Computed values

Task: estimate the HSE06 ΔSCF on r²SCAN geometries result for an In atom (with a share of the trapped electrons; neighbours O at 2.12, 2.13, 2.15 and 2.35 Å; nearest metal Zn at 3.00 Å; 2.68 Å from the defect) at interstitial H (charge -1; as a hydroxyl; nearest metals In at 2.6 Å, In at 2.7 Å, In at 2.7 Å, In at 2.8 Å and In at 2.9 Å) in amorphous multicomponent oxide with In, Ga and Zn cations in a mole ratio of 10:1:1 (remark: not checked against measurements; a learned potential made the glass; it may ionize in a larger cell; metals trap two of the electrons, and in HSE06 such forms are almost never as stable as charge +1; without the cell's charged background, about 0.2 eV higher per unit of positive charge).
Answer: core-level In 3d binding-energy shift (relative to its element's mean in the defect-free film) -0.07 eV

Task: estimate the r²SCAN ΔSCF result for an In atom (neighbours O at 2.12, 2.12, 2.19 and 2.20 Å; H at 1.81 Å; nearest metal Zn at 3.21 Å; 1.81 Å from the defect) at an O vacancy holding two H (charge 0; as two H on metals; the missing O was bonded to 3 Ga; nearest metals Ga at 1.6 Å, Ga at 2.1 Å, Ga at 2.8 Å, Ga at 2.9 Å and Zn at 3.3 Å) in a-InGaZnO4 cooled at a rate of 3 × 10¹² K/s (remark: not checked against measurements; a learned potential made the glass; includes a lasting rearrangement of the glass).
Answer: core-level In 3d binding-energy shift (relative to its element's mean in the defect-free film) -0.18 eV

Task: estimate the LAK ΔSCF on r²SCAN geometries result for an In atom (neighbours O at 2.03, 2.05, 2.15, 2.20 and 2.22 Å; nearest metal In at 3.12 Å; 2.31 Å from the defect) at an O vacancy (charge +2; the missing O was bonded to 4 In; nearest metals In at 1.9 Å, In at 2.3 Å, In at 2.6 Å, In at 2.8 Å and In at 3.0 Å) in amorphous In2O3 (remark: not checked against measurements; a learned potential made the glass; without the cell's charged background, about 0.2 eV higher per unit of positive charge).
Answer: core-level In 3d binding-energy shift (relative to its element's mean in the defect-free film) 0.47 eV

Task: estimate the r²SCAN ΔSCF result for an In atom (with a share of the trapped electrons; neighbours O at 2.08, 2.11 and 2.26 Å; nearest metal Ga at 2.65 Å; 3.22 Å from the defect) at interstitial H (charge -1; as a hydroxyl; nearest metals Ga at 2.5 Å, Ga at 2.5 Å, Ga at 2.5 Å, In at 2.5 Å and Ga at 3.1 Å) in amorphous In-Ga oxide (In:Ga = 1:1) (remark: not checked against measurements; a learned potential made the glass; metals trap two of the electrons, and in HSE06 such forms are almost never as stable as charge +1; includes a lasting rearrangement of the glass; without the cell's charged background, about 0.2 eV higher per unit of positive charge).
Answer: core-level In 3d binding-energy shift (relative to its element's mean in the defect-free film) -0.33 eV

Q: What does HSE06 ΔSCF on r²SCAN geometries give for an In atom (with a share of the trapped electrons; neighbours O at 2.11, 2.17, 2.28, 2.28 and 2.46 Å; nearest metal Ga at 2.81 Å; 2.15 Å from the defect) at an O vacancy (charge 0; the missing O was bonded to 1 In and 3 Ga; nearest metals Ga at 1.3 Å, In at 2.2 Å, Ga at 2.4 Å, Ga at 3.0 Å and In at 3.5 Å) in amorphous In-Ga oxide (In:Ga = 1:5) (remark: not checked against measurements; a learned potential made the glass)?
A: The core-level In 3d binding-energy shift (relative to its element's mean in the defect-free film) is -0.52 eV.

Q: What does LAK ΔSCF on r²SCAN geometries give for a random atom in amorphous multicomponent oxide with In, Ga and Zn cations in a mole ratio of 1:1:2 (defect-free) (remark: not checked against measurements; a learned potential made the glass)?
A: The core-level In 3d binding-energy shift (relative to its element's mean in the defect-free film, mean over 12 sites) is -0.11 eV, the core-level In 3d binding-energy shift (relative to its element's mean in the defect-free film, lowest of 12 sites) is -0.61 eV, the core-level In 3d binding-energy shift (relative to its element's mean in the defect-free film, highest of 12 sites) is 0.17 eV, the scatter (1σ) of the core-level In 3d binding-energy shift (over 12 sites) is 0.23 eV, the core-level In 3d binding-energy shift (relative to its element's mean in the defect-free film, mean over the 4 sites where it's bonded to 5 O) is 0.00 eV and the core-level In 3d binding-energy shift (relative to its element's mean in the defect-free film, mean over the 8 sites where it's bonded to 6 O) is -0.17 eV.

Task: estimate the HSE06 ΔSCF on r²SCAN geometries result for an In atom (neighbours O at 2.10, 2.15, 2.25, 2.28 and 2.29 Å; H at 2.09 Å; nearest metal Zn at 3.14 Å; 2.09 Å from the defect) at an O vacancy holding two H (charge 0; as two H on metals; the missing O was bonded to 3 In and 1 Ga; nearest metals In at 2.2 Å, In at 2.2 Å, In at 2.2 Å, Ga at 2.3 Å and In at 3.1 Å) in amorphous multicomponent oxide with In, Ga and Zn cations in a mole ratio of 4:1:1 (remark: not checked against measurements; a learned potential made the glass).
Answer: core-level In 3d binding-energy shift (relative to its element's mean in the defect-free film) 0.20 eV

Task: estimate the LAK ΔSCF on r²SCAN geometries result for an In atom (neighbours O at 2.08, 2.10, 2.14, 2.18 and 2.41 Å; nearest metal Zn at 3.23 Å; 2.12 Å from the defect) at an O vacancy (charge +2; the missing O was bonded to 1 In, 1 Ga and 1 Zn; nearest metals Ga at 1.9 Å, In at 2.1 Å, Zn at 2.3 Å, Zn at 3.2 Å and Zn at 3.3 Å) in amorphous multicomponent oxide with In, Ga and Zn cations in a mole ratio of 1:1:4 (remark: not checked against measurements; a learned potential made the glass; includes a lasting rearrangement of the glass; without the cell's charged background, about 0.2 eV higher per unit of positive charge).
Answer: core-level In 3d binding-energy shift (relative to its element's mean in the defect-free film) 0.49 eV

Q: What does r²SCAN ΔSCF give for an In atom (neighbours O at 2.18, 2.19, 2.20, 2.26 and 2.38 Å; H at 1.79 Å; nearest metal Zn at 3.04 Å; 1.79 Å from the defect) at an O vacancy holding one H (charge +1; as H on metal; the missing O was bonded to 3 In; nearest metals In at 2.0 Å, In at 2.3 Å, In at 2.5 Å, Zn at 3.6 Å and In at 3.7 Å) in amorphous multicomponent oxide with In, Ga and Zn cations in a mole ratio of 3:1:2 (remark: not checked against measurements; a learned potential made the glass; without the cell's charged background, about 0.2 eV higher per unit of positive charge)?
A: The core-level In 3d binding-energy shift (relative to its element's mean in the defect-free film) is -0.15 eV.

Q: What does HSE06 ΔSCF on r²SCAN geometries give for an In atom (with a share of the trapped electrons; neighbours O at 2.04, 2.15, 2.19 and 2.53 Å; nearest metal Ga at 2.67 Å; 2.87 Å from the defect) at an O vacancy holding one H (charge -1; as H on metal; the missing O was bonded to 3 In and 1 Ga; nearest metals Ga at 1.7 Å, In at 2.4 Å, In at 2.6 Å, In at 2.9 Å and In at 3.4 Å) in amorphous In-Ga-Zn oxide (In:Ga:Zn = 3:1:1) (remark: not checked against measurements; a learned potential made the glass; it may ionize in a larger cell; metals trap two of the electrons, and in HSE06 such forms are almost never as stable as charge +1; includes a lasting rearrangement of the glass; without the cell's charged background, about 0.2 eV higher per unit of positive charge)?
A: The core-level In 3d binding-energy shift (relative to its element's mean in the defect-free film) is -0.61 eV.

Task: estimate the HSE06 ΔSCF result for an In atom (bonded to 4 As at 2.65 to 2.68 Å; 2.6 Å into the In0.5Ga0.5As from the interface) in a stack of Al2O3-covered In0.5Ga0.5As(110) (remark: atoms' shifts narrowly missed their lab check; one small model of the interface; the alloy is an ordered stand-in).
Answer: core-level In 3d binding-energy shift (relative to the mean line inside the In0.5Ga0.5As) 0.03 eV

Task: estimate the PBEsol ΔSCF on r²SCAN geometries result for Ga on P's site in zinc-blende InP [F-43m] (charge -2, atom: In with 1 Ga at 2.50 Å and 3 P at 2.60 Å, 2.5 Å from the defect) (remark: such values missed their lab check, which had only other elements; one k-point can split like atoms by about 0.3 eV).
Answer: core-level In 3d binding-energy shift (relative to the perfect crystal) -1.07 eV

Task: estimate the r²SCAN ΔSCF result for an In atom (neighbours O at 2.09, 2.10, 2.13, 2.19 and 2.20 Å; nearest metal In at 3.00 Å) in amorphous multicomponent oxide with In, Ga and Zn cations in a mole ratio of 5:1:6 (defect-free, quenched sample 1) (remark: not checked against measurements; a learned potential made the glass).
Answer: core-level In 3d binding-energy shift (relative to its element's mean in the defect-free film) 0.16 eV

Task: estimate the LAK ΔSCF on r²SCAN geometries result for an In atom (with a share of the trapped electrons; neighbours O at 2.14, 2.19, 2.25 and 2.64 Å; nearest metal Zn at 2.62 Å; 3.21 Å from the defect) at interstitial H (charge -1; as a hydroxyl; nearest metals In at 2.6 Å, In at 2.8 Å, In at 2.9 Å, Ga at 3.0 Å and In at 3.1 Å) in amorphous multicomponent oxide with In, Ga and Zn cations in a mole ratio of 2:2:1 (remark: not checked against measurements; a learned potential made the glass; the structure isn't a minimum in HSE06; metals trap two of the electrons, and in HSE06 such forms are almost never as stable as charge +1; includes a lasting rearrangement of the glass; without the cell's charged background, about 0.2 eV higher per unit of positive charge).
Answer: core-level In 3d binding-energy shift (relative to its element's mean in the defect-free film) -0.26 eV

Q: What does LAK ΔSCF on r²SCAN geometries give for an In atom (with a share of the trapped electrons; neighbours O at 2.14 and 2.43 Å; nearest metal Ga at 3.01 Å; 2.57 Å from the defect) at interstitial H (charge -1; as a hydroxyl; nearest metals Ga at 2.4 Å, Ga at 2.4 Å, In at 2.6 Å, In at 2.6 Å and Ga at 3.0 Å) in amorphous In-Ga-Zn oxide (In:Ga:Zn = 1:3:2) (remark: not checked against measurements; a learned potential made the glass; it may ionize in a larger cell; metals trap two of the electrons, and in HSE06 such forms are almost never as stable as charge +1; without the cell's charged background, about 0.2 eV higher per unit of positive charge)?
A: The core-level In 3d binding-energy shift (relative to its element's mean in the defect-free film) is -0.53 eV.

Task: estimate the LAK ΔSCF on r²SCAN geometries result for an In atom (with a share of the trapped electrons; neighbours O at 2.11, 2.24, 2.26 and 2.44 Å; nearest metal Zn at 2.74 Å; 1.89 Å from the defect) at an O vacancy (charge 0; the missing O was bonded to 1 In and 3 Zn; nearest metals Zn at 1.7 Å, In at 1.9 Å, Zn at 2.1 Å, Zn at 2.4 Å and Zn at 3.2 Å) in amorphous In-Zn oxide (In:Zn = 1:3) (remark: not checked against measurements; a learned potential made the glass; it may ionize in a larger cell).
Answer: core-level In 3d binding-energy shift (relative to its element's mean in the defect-free film) -0.50 eV

Task: estimate the LAK ΔSCF on r²SCAN geometries result for an In atom (neighbours O at 2.17, 2.17, 2.19, 2.21, 2.21 and 2.24 Å; nearest metal Zn at 2.97 Å) in amorphous multicomponent oxide with In, Ga and Zn cations in a mole ratio of 1:3:6 (defect-free, quenched sample 1) (remark: not checked against measurements; a learned potential made the glass).
Answer: core-level In 3d binding-energy shift (relative to its element's mean in the defect-free film) -0.14 eV

Task: estimate the r²SCAN ΔSCF result for an In atom (neighbours O at 2.06, 2.11, 2.27 and 2.46 Å; H at 1.70 Å; nearest metal Ga at 3.28 Å; 1.7 Å from the defect) at an O vacancy holding one H (charge -1; as H on metal; the missing O was bonded to 3 In and 1 Ga; nearest metals Ga at 1.6 Å, In at 2.2 Å, In at 2.4 Å, In at 2.5 Å and Ga at 3.4 Å) in amorphous In-Ga-Zn oxide (In:Ga:Zn = 2:1:2) (remark: not checked against measurements; a learned potential made the glass; it may ionize in a larger cell; metals trap two of the electrons, and in HSE06 such forms are almost never as stable as charge +1; includes a lasting rearrangement of the glass; without the cell's charged background, about 0.2 eV higher per unit of positive charge).
Answer: core-level In 3d binding-energy shift (relative to its element's mean in the defect-free film) -0.26 eV

Task: estimate the LAK ΔSCF on r²SCAN geometries result for an In atom (neighbours O at 2.11, 2.17, 2.17, 2.20 and 2.32 Å; H at 1.88 Å; nearest metal Ga at 3.11 Å; 1.88 Å from the defect) at interstitial H (charge -1; as H on metal; nearest metals In at 1.9 Å, In at 2.1 Å, Ga at 2.2 Å, Zn at 3.0 Å and Zn at 3.1 Å) in amorphous multicomponent oxide with In, Ga and Zn cations in a mole ratio of 5:1:3 (remark: not checked against measurements; a learned potential made the glass; usually not the lowest form at this charge; without the cell's charged background, about 0.2 eV higher per unit of positive charge).
Answer: core-level In 3d binding-energy shift (relative to its element's mean in the defect-free film) -0.19 eV

Task: estimate the HSE06 ΔSCF on r²SCAN geometries result for an In atom (with a share of the trapped electrons; neighbours O at 2.19, 2.24, 2.27, 2.29 and 2.40 Å; nearest metal In at 2.99 Å; 2.01 Å from the defect) at an O vacancy (charge 0; the missing O was bonded to 4 In; nearest metals In at 1.8 Å, In at 2.0 Å, In at 2.8 Å, In at 2.8 Å and In at 3.7 Å) in amorphous oxide of In and Zn in the atomic ratio 5:1 (remark: not checked against measurements; a learned potential made the glass; the structure isn't a minimum in HSE06; it may ionize in a larger cell; includes a lasting rearrangement of the glass).
Answer: core-level In 3d binding-energy shift (relative to its element's mean in the defect-free film) -0.82 eV

Q: What does LAK ΔSCF on r²SCAN geometries give for an In atom (with a share of the trapped electrons; neighbours O at 2.14, 2.28 and 2.31 Å; nearest metal In at 3.00 Å; 2.92 Å from the defect) at an O vacancy holding one H (charge -1; as H on metal; the missing O was bonded to 4 In; nearest metals In at 1.9 Å, In at 2.4 Å, In at 2.7 Å, In at 2.9 Å and In at 3.5 Å) in amorphous multicomponent oxide with In, Ga and Zn cations in a mole ratio of 2:1:1 (remark: not checked against measurements; a learned potential made the glass; it may ionize in a larger cell; metals trap two of the electrons, and in HSE06 such forms are almost never as stable as charge +1; without the cell's charged background, about 0.2 eV higher per unit of positive charge)?
A: The core-level In 3d binding-energy shift (relative to its element's mean in the defect-free film) is -0.75 eV.

Q: What does HSE06 ΔSCF on r²SCAN geometries give for an In atom (neighbours O at 2.04, 2.07, 2.12, 2.15 and 2.18 Å; nearest metal In at 3.14 Å; 2.37 Å from the defect) at an O vacancy (charge +2; the missing O was bonded to 2 In and 1 Ga; nearest metals In at 2.4 Å, Ga at 2.6 Å, Ga at 2.8 Å, In at 3.0 Å and Ga at 3.2 Å) in amorphous In-Ga-Zn oxide (In:Ga:Zn = 1:2:1) (remark: not checked against measurements; a learned potential made the glass; without the cell's charged background, about 0.2 eV higher per unit of positive charge)?
A: The core-level In 3d binding-energy shift (relative to its element's mean in the defect-free film) is 0.02 eV.

Q: What does LAK ΔSCF on r²SCAN geometries give for an In atom (with a share of the trapped electrons; neighbours O at 2.13, 2.21 and 2.46 Å; nearest metal Ga at 2.89 Å; 3.28 Å from the defect) at interstitial H (charge -1; as a hydroxyl; nearest metals Ga at 2.4 Å, Zn at 2.6 Å, In at 2.7 Å, Ga at 2.8 Å and In at 2.9 Å) in amorphous multicomponent oxide with In, Ga and Zn cations in a mole ratio of 3:2:1 (remark: not checked against measurements; a learned potential made the glass; it may ionize in a larger cell; metals trap two of the electrons, and in HSE06 such forms are almost never as stable as charge +1; without the cell's charged background, about 0.2 eV higher per unit of positive charge)?
A: The core-level In 3d binding-energy shift (relative to its element's mean in the defect-free film) is -0.35 eV.

Q: What does HSE06 ΔSCF on r²SCAN geometries give for an In atom (with a share of the trapped electrons; neighbours O at 2.19, 2.31, 2.38 and 2.46 Å; nearest metal Zn at 3.14 Å; 3.68 Å from the defect) at interstitial H (charge -1; as a hydroxyl; nearest metals In at 2.5 Å, Zn at 2.7 Å, In at 2.8 Å, In at 2.8 Å and In at 3.1 Å) in amorphous In-Ga-Zn oxide (In:Ga:Zn = 2:1:3) (remark: not checked against measurements; a learned potential made the glass; it may ionize in a larger cell; metals trap two of the electrons, and in HSE06 such forms are almost never as stable as charge +1; includes a lasting rearrangement of the glass; without the cell's charged background, about 0.2 eV higher per unit of positive charge)?
A: The core-level In 3d binding-energy shift (relative to its element's mean in the defect-free film) is -0.76 eV.